DFT results

When the gas-phase dissociative ionization e⁻ + 1,3-C4F6 → CF2CFCCF2 + F⁺ + 2 e⁻ (parent molecule: hexafluoro-1,3-butadiene) is calculated with CCSD(T)//ωB97X-D3(BJ), the thermochemical threshold Eth(0 K) is 22.00 eV.
We ran PBE0-D3(BJ)//ωB97X-D3(BJ) on the GeCl3⁻ + GeH3 channel of dissociative attachment to Ge(GeH3)Cl3 in the gas phase (remark: not checked against measurements) and found that its thermochemical threshold Eth(0 K) is -0.91 eV.
We ran r2SCAN-D4//ωB97X-D3(BJ) on the gas-phase dissociative ionization e⁻ + GeH2Et → GeH2 + C2H5⁺ + 2 e⁻ (remark: not checked against measurements) and found that its thermochemical threshold Eth(0 K) is 10.30 eV.
We ran r2SCAN-D4//ωB97X-D3(BJ) on the gas-phase dissociative electron attachment e⁻ + RhOF → RhF⁻ + O (remark: not checked against measurements; a ground state's spin is unsure; an electronic state is unsure) and found that its thermochemical threshold Eth(0 K) is 3.10 eV.
When the gas-phase dissociative electron attachment e⁻ + RuCpCl(CO) → RuCpCl⁻ + CO is calculated with r2SCAN-D4//ωB97X-D3(BJ) (remark: not checked against measurements; a ground state's spin is unsure), the thermochemical threshold Eth(0 K) is 1.04 eV.
When the gas-phase DEA reaction YOCl + e⁻ → YCl⁻ + O is calculated with CCSD(T)//ωB97X-D3(BJ) (remark: not checked against measurements), the thermochemical threshold Eth(0 K) is 5.93 eV.
We ran ωB97M-V//ωB97X-D3(BJ) on the gas-phase dissociative electron attachment e⁻ + SnMe2F → SnMe2 + F⁻ (remark: not checked against measurements) and found that its thermochemical threshold Eth(0 K) is 0.70 eV.
We ran CCSD(T)//ωB97X-D3(BJ) on the gas-phase dissociative electron attachment e⁻ + CoMe(CO) → CoMe⁻ + CO (remark: not checked against measurements; a ground state's spin is unsure) and found that its thermochemical threshold Eth(0 K) is 0.92 eV.
We ran B2GP-PLYP-D3(BJ)//ωB97X-D3(BJ) on the gas-phase electron-impact dissociative ionization e + CHF2CF2CH2F → CH2FCF2⁺ + CHF2 + 2e (parent molecule: 1,1,2,2,3-pentafluoropropane) (remark: this method's mean absolute error is over its lab check's limit) and found that its thermochemical threshold Eth(0 K) is 12.16 eV.
When the gas-phase ion-pair formation e⁻ + La(CF3)2 → La(CF3)⁺ (rearranged) + CF3⁻ + e⁻ is calculated with ωB97M-V//ωB97X-D3(BJ) (remark: not checked against measurements; the neutral has a lower form), the thermochemical threshold Eth(0 K) is 5.35 eV.
When the gas-phase dissociative ionization e⁻ + MoCp(CO) → Mo(CO)⁺ + Cp + 2 e⁻ is calculated with ωB97M-V//ωB97X-D3(BJ) (remark: not checked against measurements; a ground state's spin is unsure), the thermochemical threshold Eth(0 K) is 10.26 eV.
When the gas-phase dissociative ionization e⁻ + BH(NEt2) → BH⁺ + NEt2 + 2 e⁻ is calculated with CCSD(T)//ωB97X-D3(BJ) (remark: not checked against measurements), the thermochemical threshold Eth(0 K) is 14.28 eV.
We ran PBE0-D3(BJ)//ωB97X-D3(BJ) on the gas-phase dissociative ionization e⁻ + TiMeCl3 → TiCl3 + CH3⁺ + 2 e⁻ (remark: not checked against measurements) and found that its thermochemical threshold Eth(0 K) is 12.16 eV.
We ran r2SCAN-D4//ωB97X-D3(BJ) on the gas-phase dissociative electron attachment e⁻ + Si(allyl)Me3 → SiMe3⁻ + allyl (remark: not checked against measurements) and found that its thermochemical threshold Eth(0 K) is 2.20 eV.
We ran CCSD(T)//ωB97X-D3(BJ) on the gas-phase dissociative ionization e⁻ + SiF2(OiPr) → SiF(OiPr)⁺ + F + 2 e⁻ (remark: not checked against measurements) and found that its thermochemical threshold Eth(0 K) is 13.76 eV.
We ran r2SCAN-D4//ωB97X-D3(BJ) on the gas-phase ion-pair formation e⁻ + TaCl5(py) → TaCl5⁻ + pyridine⁺ + e⁻ (py: pyridine) (remark: not checked against measurements) and found that its thermochemical threshold Eth(0 K) is 7.70 eV.
When the gas-phase dissociative electron attachment e⁻ + TiCpMe3 → TiMe3 + Cp⁻ is calculated with r2SCAN-D4//ωB97X-D3(BJ) (remark: not checked against measurements), the thermochemical threshold Eth(0 K) is 2.04 eV.
When the production of CH3⁻ plus CHF2O by dissociative attachment of a free electron to vapor-phase CHF2OCH3 (parent molecule: difluoromethyl methyl ether) is calculated with CCSD(T)//ωB97X-D3(BJ) (remark: not checked against measurements), the thermochemical threshold Eth(0 K) is 3.87 eV.
When the Ru(CO)4⁻ + C2H4 channel of dissociative attachment to Ru(C2H4)(CO)4 in the gas phase is calculated with r2SCAN-D4//ωB97X-D3(BJ) (remark: not checked against measurements), the thermochemical threshold Eth(0 K) is -0.87 eV.
When the gas-phase dissociative ionization e⁻ + TeH(SMe) → Te(SMe)⁺ + H + 2 e⁻ is calculated with B2GP-PLYP-D3(BJ)//ωB97X-D3(BJ) (remark: not checked against measurements; a ground state's spin is unsure), the thermochemical threshold Eth(0 K) is 10.56 eV.
When the gas-phase dissociative ionization e⁻ + TiClBr3 → TiClBr2⁺ + Br + 2 e⁻ is calculated with B2GP-PLYP-D3(BJ)//ωB97X-D3(BJ) (remark: not checked against measurements), the thermochemical threshold Eth(0 K) is 11.95 eV.
When the gas-phase dissociative electron attachment e⁻ + ZrS → Zr⁻ + S is calculated with B2GP-PLYP-D3(BJ)//ωB97X-D3(BJ) (remark: not checked against measurements; a ground state's spin is unsure; an atom's spin-orbit lowering may be too small), the thermochemical threshold Eth(0 K) is 5.46 eV.
We ran B2GP-PLYP-D3(BJ)//ωB97X-D3(BJ) on the gas-phase ion-pair formation e⁻ + GaMe(nPr) → Ga(nPr)⁺ + CH3⁻ + e⁻ (remark: not checked against measurements) and found that its thermochemical threshold Eth(0 K) is 8.71 eV.
We ran B2GP-PLYP-D3(BJ)//ωB97X-D3(BJ) on the electron-induced dipolar dissociation of gaseous GeCl3(OH) into GeCl3⁺ and OH⁻ (remark: not checked against measurements) and found that its thermochemical threshold Eth(0 K) is 10.87 eV.
We ran ωB97M-V//ωB97X-D3(BJ) on the gas-phase dissociative ionization e⁻ + SiH(NHtBu) → Si(NHtBu) + H⁺ + 2 e⁻ (remark: not checked against measurements) and found that its thermochemical threshold Eth(0 K) is 16.72 eV.
When the gas-phase ion-pair formation e⁻ + IrCp(CO)(OH2) → IrCp(CO)⁻ + H2O⁺ + e⁻ is calculated with B2GP-PLYP-D3(BJ)//ωB97X-D3(BJ) (remark: not checked against measurements), the thermochemical threshold Eth(0 K) is 11.65 eV.
We ran B2GP-PLYP-D3(BJ)//ωB97X-D3(BJ) on the gas-phase dissociative ionization e⁻ + ZnCl(OPh) → Zn(OPh)⁺ + Cl + 2 e⁻ (remark: not checked against measurements; a ground state's spin is unsure) and found that its thermochemical threshold Eth(0 K) is 11.98 eV.
When the appearance of N⁺ from gas-phase NBr under electron impact (co-products: Br + 2 e⁻) is calculated with ωB97M-V//ωB97X-D3(BJ) (remark: not checked against measurements), the thermochemical threshold Eth(0 K) is 16.64 eV.
We ran r2SCAN-D4//ωB97X-D3(BJ) on the gas-phase DEA reaction SeH(SH) + e⁻ → Se(SH)⁻ + H (remark: not checked against measurements) and found that its thermochemical threshold Eth(0 K) is 0.90 eV.
We ran PBE0-D3(BJ)//ωB97X-D3(BJ) on the gas-phase dissociative electron attachment e⁻ + SeMe(SH) → SeMe + SH⁻ (remark: not checked against measurements) and found that its thermochemical threshold Eth(0 K) is 0.24 eV.
We ran CCSD(T)//ωB97X-D3(BJ) on the production of NH2⁻ plus Co(NH2) by dissociative attachment of a free electron to vapor-phase Co(NH2)2 (remark: not checked against measurements) and found that its thermochemical threshold Eth(0 K) is 2.98 eV.
When the gas-phase dissociative ionization e⁻ + ZnEt2(NHMe2) → ZnEt2 + HNMe2⁺ + 2 e⁻ is calculated with B2GP-PLYP-D3(BJ)//ωB97X-D3(BJ) (remark: not checked against measurements), the thermochemical threshold Eth(0 K) is 8.62 eV.